Calculated properties

Q: What does r²SCAN+rVV10 shifted to the HSE06 gap give for LiTlTe2 (I-42d)?
A: The zero-frequency electronic refractive index is 2.95, the high-frequency dielectric constant is 8.71, the index of refraction at 589 nm is 4.19, the birefringence Δn at long wavelengths is 0.015, the optical anisotropy Δn (589 nm) is 0.252 and the direct absorption onset at α = 1 μm⁻¹ is 1.47 eV.

Task: estimate the r²SCAN result for Tm3Fe4Ge4 (Immm).
Answer: zz component of the Fe electric-field-gradient tensor in its principal axis system -4.27 ×10²¹ V/m² and asymmetry parameter η of the Fe EFG tensor 0.67